Computed values

Crystal; System; Theory; Remark; Result
InGaZnO4 quenched into the amorphous state at 270 K ps⁻¹; O atom (neighbours Ga at 1.88 Å (which has 5 O), In at 2.01 Å (5 O), In at 2.09 Å (6 O)), defect-free, quenched sample 8, rearranged to a lower form, 1 eV broadening, energy scale calibrated to ZnO's measured peak; r²SCAN with half a core hole; "not checked against measurements; a learned potential made the glass"; "peak cross-section of the O K-edge absorption (1st of 5 peaks) 0.63 Mb; peak cross-section of the O K-edge absorption (2nd of 5 peaks) 0.83 Mb; peak cross-section of the O K-edge absorption (3rd of 5 peaks) 0.94 Mb; peak cross-section of the O K-edge absorption (4th of 5 peaks) 0.88 Mb; peak cross-section of the O K-edge absorption (5th of 5 peaks) 0.51 Mb"
a-Ga-Zn-O (cation ratio Ga:Zn = 5:1); O atom (neighbours Ga at 1.90 Å (which has 4 O), Ga at 1.95 Å (5 O), Ga at 2.01 Å (5 O), Zn at 2.03 Å (5 O)), defect-free, quenched sample 1, 1 eV broadening, energy scale calibrated to ZnO's measured peak; r²SCAN with half a core hole; "not checked against measurements; a learned potential made the glass"; "peak cross-section of the O K-edge absorption (1st of 3 peaks) 1.25 Mb; peak cross-section of the O K-edge absorption (2nd of 3 peaks) 1.19 Mb; peak cross-section of the O K-edge absorption (3rd of 3 peaks) 0.87 Mb"
a-In–Ga–Zn–O with cation ratio In:Ga:Zn = 1:4:1; O atom (neighbours Ga at 1.82 Å (which has 4 O), Zn at 2.00 Å (4 O), In at 2.18 Å (6 O)), defect-free, quenched sample 5, 1 eV broadening, energy scale calibrated to ZnO's measured peak; r²SCAN with a full core hole; "not checked against measurements; a learned potential made the glass"; "peak cross-section of the O K-edge absorption (1st of 3 peaks) 0.97 Mb; peak cross-section of the O K-edge absorption (2nd of 3 peaks) 1.00 Mb; peak cross-section of the O K-edge absorption (3rd of 3 peaks) 0.46 Mb"
a-In-Ga-O (cation ratio In:Ga = 1:1); O atom (neighbours Ga at 1.88 Å (which has 4 O), Ga at 1.91 Å (4 O), In at 2.18 Å (5 O), In at 2.26 Å (5 O)), defect-free, quenched sample 8, 1 eV broadening, energy scale calibrated to ZnO's measured peak; LAK with a full core hole on r²SCAN geometries; "not checked against measurements; a learned potential made the glass"; "peak cross-section of the O K-edge absorption (1st of 3 peaks) 1.30 Mb; peak cross-section of the O K-edge absorption (2nd of 3 peaks) 1.01 Mb; peak cross-section of the O K-edge absorption (3rd of 3 peaks) 0.60 Mb"